Computed values

Q: What does r2SCAN give for Zr$_{3}$Zn$_{2}$In in P4/mmm?
A: The volume is 19.5 Å³ per atom.

Q: What does TM give for Hf$_{3}$C$_{2}$ in R-3m?
A: The volume is 14.6 Å³ per atom.

Q: What does LDA give for half-Heusler LiCdAs in F-43m?
A: The calculated band gap is 0.00 eV.

Task: estimate the DD-r2SCANH result for greenockite (cadmium monosulfide) (at 1.5 GPa).
Answer: calculated band gap 2.62 eV
Measurements on CdS (wurtzite, P63mc) at ambient pressure find a band gap of 2.42 eV (at Γ).

Q: What does PBEsol+DMFT give for MgCoNi$_{2}$C in P4/mmm?
A: The largest lasting moment of a d shell in the paramagnet is 0.346 μB, the largest instantaneous moment of a d shell is 1.425 μB and the mass enhancement of the quasiparticles is 1.472.

Q: What does LDA (VWN) give for diyttrium triselenide in R-3c (on the lattice of La2Se3)?
A: The calculated smallest direct gap is 1.987 eV.

Q: What does r2SCAN give for TiWMoSi6 in Fmm2?
A: The electron-phonon coupling constant λ is 0.282 and the electrons' mean free path at 300 K is 9.560 nm.

Task: estimate the mBEEF result for Ba$_{2}$Cu$_{2}$CoO$_{2}$Se$_{2}$ in I4/mmm.
Answer: density of states within about 0.2 eV of the Fermi level 0.363 states/eV per atom, spin polarisation near the Fermi level -54.66 % and largest spin moment on one atom 2.019 μB

Q: What does r2SCAN give for MgTi$_{4}$AlC$_{2}$ in P-6m2 (on the lattice of MgV4AlC2)?
A: The mean distance to the nearest neighbour is 2.228 Å and the mean distance from the Ti site to its 3 nearest neighbours is 2.036 Å.

Task: estimate the r2SCAN result for RbKSb2F8 in C2.
Answer: mean electron effective mass 1.43 electron masses

Task: estimate the PBEsol result for NbSi$_{2}$C$_{3}$ in Imm2.
Answer: volume 11.5 Å³ per atom

Task: estimate the r2SCAN+D3(BJ) result for 2H-tungsten(IV) selenide in P6$_{3}$/mmc (+1.5% uniaxial strain along [11-20]).
Answer: lattice constant c 13.04 Å, density 9.124 g/cm³, mean distance to the nearest neighbour 2.526 Å, shortest distance from Se to its first shell of neighbours 2.526 Å, longest distance from Se to its first shell of neighbours 2.538 Å and mean transverse strain -0.280 %
In experiments on unstrained WSe2 (2H, P63/mmc), a = 3.282, c = 12.937 Å. In experiments on unstrained WSe2 (hexagonal, P63/mmc), the density is 9 g/cm³.

Task: estimate the PBEsol result for Ti$_{4}$AlN$_{2}$S in P-6m2.
Answer: density of states within about 0.2 eV of the Fermi level 0.486 states/eV per atom, shear modulus (Hill average) 121.7 GPa, Young's modulus (Hill average) 296.5 GPa, elastic constant C11 312.6 GPa, elastic constant C12 92.26 GPa and elastic constant C13 110.4 GPa

Q: What does PET-OMAD-S (machine-learned potential) give for LaPt$_{2}$Ga in R-3m?
A: The shear modulus (Hill average) is 23.10 GPa, the Young's modulus (Hill average) is 64.44 GPa, the elastic constant C11 is 154.1 GPa, the elastic constant C12 is 88.87 GPa, the elastic constant C13 is 75.95 GPa and the elastic constant C33 is 133.2 GPa.

Q: What does SevenNet-l3i5 (machine-learned potential) give for Li$_{5}$InO$_{4}$ in P2/m (remark: without LO-TO splitting)?
A: The highest zone-center phonon frequency is 599 cm⁻¹.

Task: estimate the MACE-MPA-0 (machine-learned potential) result for AgCu$_{2}$Al in I4/mmm.
Answer: lowest optical phonon at the zone centre (negative if imaginary) 142.6 cm⁻¹

Task: estimate the TPSSh result for Ca$_{5}$TeSe$_{4}$ in Immm (at 0.5 GPa).
Answer: calculated band gap 2.40 eV

Task: estimate the optPBE-vdW result for B$_{4}$N$_{2}$AsP in Pm.
Answer: formation energy -0.15 eV per atom

Q: What does r2SCAN give for BaSrSi in F-43m (remark: without LO-TO splitting)?
A: The highest zone-center phonon frequency is 173 cm⁻¹.

Task: estimate the r2SCAN result for Sc$_{4}$Cu$_{3}$ in R-3m (on the lattice of Sc4Ir3).
Answer: resistivity from phonons at 300 K (in the basal plane) 51.56 μΩ cm, resistivity from phonons at 300 K (along c) 56.87 μΩ cm, electron-phonon coupling constant λ 0.556 and electrons' mean free path at 300 K 2.811 nm

Task: estimate the HSE06 result for hexagonal Mn$_{3}$Ge (-0.75% uniaxial strain along [0001]).
Answer: density of states within about 0.2 eV of the Fermi level 0.503 states/eV per atom, spin polarisation near the Fermi level -54.21 %, largest spin moment on one atom 4.273 μB, energy relative to the unstrained cell 0.337 meV/atom and uniaxial stress, positive in tension -0.744 GPa
Experiment gives unstrained Mn3Ge (D0_19, P63/mmc) an ordered moment of 2.4 μB (for Mn, 77 K, composition Mn3.4Ge).

Q: What does EAM (force field) give for Ti$_{4}$TaCo$_{3}$ in P4/mmm (+1.6% uniaxial strain along [110]) (remark: doubtful; without LO-TO splitting)?
A: The highest zone-center phonon frequency is 271 cm⁻¹.

Task: estimate the rMS-RPBEl result for Co$_{2}$Zn$_{2}$Ge in P-3m1.
Answer: formation energy -0.06 eV per atom

Q: What does r2SCAN give for NaRb$_{2}$TeF in P4/mmm?
A: The volume is 30.1 Å³ per atom.

Q: What does rev-vdW-DF2 give for SiCl$_{3}$Br in Pmn2$_{1}$?
A: The calculated smallest direct gap is 4.887 eV.

Q: What does HSEsol give for LaHg3Al in I4mm?
A: The calculated band gap is 0.00 eV.

Task: estimate the HSE06 result for Cu2HgSnS4 in I-42m.
Answer: volume 21.6 Å³ per atom

Q: What does PBEsol give for Cs$_{4}$SSe in R-3m?
A: The volume is 44.9 Å³ per atom.

Q: What does LDA give for MgHfZn$_{4}$ in P6/mmm?
A: The volume is 15.7 Å³ per atom.

Q: What does HSE06 give for W$_{2}$VMoC$_{4}$ in R3m?
A: The calculated band gap is 0.00 eV.

Task: estimate the PBEsol result for VRuCu$_{2}$ in P4/mmm.
Answer: lowest optical phonon at the zone centre (negative if imaginary) 165.5 cm⁻¹

Task: estimate the r2SCAN result for Nb$_{7}$Pt in P4/mmm (remark: without LO-TO splitting).
Answer: highest zone-center phonon frequency 246 cm⁻¹